Computed values

GaAlB2P4 in Cm
functional: HSE06
calculated smallest direct gap: 1.675 eV
hole mass (harmonic mean over directions): 0.295 m_e

ordered RbCl0.8I0.2(100) surface in C2/m, No. 12, 13.6 Å thick film
functional: HSE12s
calculated smallest direct gap: 4.051 eV

InGaNAs in Pmc21, (110) surface, 16.4 Å film
functional: HISS+SOC
calculated smallest direct gap: 1.341 eV

Cu2HgSiS4(100) surface in I-42m, No. 121, 13.5 Å thick film
functional: HSEsol+SOC
remark: doubtful: the gap is so narrow that the bands may be crossed or inverted
calculated smallest direct gap: 0.122 eV

wolframite-type gallium niobate(010) surface, 5.6 Å thick film
functional: HSE06
remark: doubtful: the cells may differ in a second way, such as a distortion that only some of them made, so their differences needn't come from the stated change
calculated smallest direct gap: 5.375 eV

BeZnTe2(110) surface in I-42d, No. 122, 10.3 Å thick film
functional: r2SCAN
calculated smallest direct gap: 2.514 eV

Na2PtI6 in R-3, No. 148, 2D sheet, thickness 1 layer
functional: HLE17
calculated smallest direct gap: 1.461 eV

CdSe (cadmium selenide) in Pmmn, No. 59, (100)-oriented surface, 4.3 Å thick film
functional: PBEsol
calculated smallest direct gap: 1.971 eV
experimental value: bulk CdSe (α, P63mc): band gap 1.74 eV (298 K)